Calculated properties

BaMgHgSb2 (Pnma) / HSE06+D3 / computed least direct gap: 0.56 eV / density: 6.76 g/cm³ / energy above competing phases: 38 meV/atom